## Ni-Ir-Pt compound Ni12IrPt3 [P4/mmm]
r²SCAN results
Ir magnetic moment: 0.83 Bohr magnetons

## Sr-Y-Au-Ga compound SrYAu2Ga4 [Amm2]
r²SCAN results
abs. cross section per particle volume (small sphere in water, 400–700 nm): 13 μm²/μm³
abs. cross section per particle volume (small sphere in water, 700–1350 nm): 4.1 μm²/μm³

## rutile platinum dioxide
HSE06 + spin-orbit coupling results
smallest principal electron effective mass: 0.29 m_0
conduction-band effective mass along the heaviest axis: 0.52 m_0
density-of-states mass of conduction electrons: 0.35 m_0
300 K effective density of conduction-band states NC: 5.1e+18 cm^-3
mh*: 1.3 m_0
smallest principal hole effective mass: 1.1 m_0

## PmAsO4 [I41/amd]
r²SCAN results
remark: 4f levels left out
energy above the convex hull: 0.0 meV/atom
volumetric mass density: 5.59 g/cm^3

## magnesium chromium vanadium sulfide (MgCrVS4) [Imma]
r²SCAN results
volume per atom: 19.1 A^3/atom

## LaYNiRh [Amm2]
r²SCAN results
volume per atom: 21.8 A^3/atom

## SnGaCuNiLa [P4/nmm]
r²SCAN results
shortest Ni–Ga bond length: 2.39 angstrom
shortest Cu–Ga bond length: 2.51 angstrom
shortest Ni–Sn bond length: 2.60 angstrom
shortest La–Cu bond length: 3.22 angstrom

## NiCu2Al4 [I4/mmm]
r²SCAN results
calculated bandgap energy: 0.00 eV

## rubidium protactinium neptunium sulfide (Rb4PaNp3S8) [R-3m]
r2SCAN+rVV10 results
electronic density of states N(EF) with SO coupling: 0.46 per eV per atom

## Y-Pd-Cu compound Y2Pd3Cu2 [C2/m]
r²SCAN results
ε2^inter(3 eV): 12
ε2^inter(5 eV): 6.3

## Hf-Ag-Zn compound HfAgZn11 [C2/m]
r²SCAN results
Hf 5d partial density of states at the Fermi level per eV per Hf atom: 0.86
Ag 4d partial density of states at the Fermi level per eV per Ag atom: 0.030
Zn 3d partial density of states at the Fermi level per eV per Zn atom: 0.006

## BaHf(PO4)2 [C2/m]
r²SCAN results
elastic modulus c46: -12.9 GPa

## technetium tetrachloride [Pbca]
r2SCAN+rVV10 results
average spin moment per Tc atom including induced moments: 3 Bohr magnetons

## Sr-Pt-Ag compound Sr4PtAg [P4/mmm]
r²SCAN results
unscreened free-carrier plasma energy ħω_p: 3.10 eV
minimum unscreened ħω_p over polarizations: 3.03 eV
lowest plasmon frequency: 2.98 eV
width of the transparent window on the high-energy side of the plasmon: 0.00 eV
quasi-static Q_LSPR (−ε1/ε2) at 633 nm: 1.2
solar energy absorption of an opaque layer: 38 %

## Ca-Ga compound Ca11Ga7 [Fm-3m]
r²SCAN results
elastic modulus c11: 62.9 GPa
elastic modulus c12: 22.2 GPa
elastic modulus c44: 25.7 GPa

## La6Sb4O12Te3 [Fd-3m]
r²SCAN results
conduction-band effective mass: 0.70 m_0

## LaPdPtZn2 [Imm2]
r²SCAN results
wavelength of the reflectance dip: 470 nm
reflectance R(λ_dip): 44 %

## nickel platinum telluride (NiPtTe2) [P3m1]
HSE06 results
calculated bandgap energy: 0.00 eV

## Ti2Mn3Fe [P63/mmc]
r²SCAN results
Drude plasma energy ħΩ_p: 1.92 eV
√⟨v_F²⟩: 1.66 ×10⁵ m/s
ρ0λ product: 24.8 ×10⁻¹⁶ Ω m²
ωp,min: 1.71 eV
plasma frequency along the direction where it is highest: 2.29 eV
resistivity × MFP along the best axis: 18.2 ×10⁻¹⁶ Ω m²

## Hg3VSe2F6 [C2/m]
r2SCAN+U+rVV10 shifted to the HSE06 gap results
static refractive index n(0): 2.07
optical permittivity ε_opt: 4.28
index of refraction at 589 nm: 2.13
Δn(λ → ∞): 0.051
birefringence at 589 nm: 0.054
V-number: 27

## rubidium molybdenum oxide (Rb3Mo10O30) [C2/m]
r2SCAN+U results
number of electrons in occupied 4p states per Rb atom: 6.0
occupied Rb 4p band center relative to the Fermi level: -10.49 eV
number of electrons in occupied 4d states per Mo atom: 3.4
occupied Mo 4d band center relative to the Fermi level: -6.13 eV
number of electrons in occupied 2p states per O atom: 4.7
occupied O 2p band center relative to the Fermi level: -4.72 eV

## ordered SrMg2Sn0.5Ge1.5 [P-4m2], Mössbauer signal from 119Sn nuclei
r²SCAN results
Sn IS vs. CaSnO3 or SnO2: 2.17 mm/s
QS(Sn): 2.02 mm/s
EFG Vzz (Sn): -24.4 ×10²¹ V/m²
Sn quadrupolar asymmetry parameter ηQ: 0.00

## YSI [Pmmn]
r2SCAN+rVV10 shifted to the HSE06 gap results
refractive index for 589 nm light polarised parallel to the a-axis: 2.33
nb(589 nm): 2.25
index of refraction along c at a wavelength of 589 nm: 2.22

## KNiFe2Br8 [P1]
r2SCAN+U+rVV10 shifted to the HSE06 gap results
calculated excess of the optical onset over the energy gap: 0.20 eV
direct absorption onset at α = 10 μm⁻¹: 2.68 eV
α at 589 nm (direct transitions only): 0.00 per μm
limiting efficiency of a 0.5-micrometre-thick solar cell based on the direct absorption spectrum: 18.4 %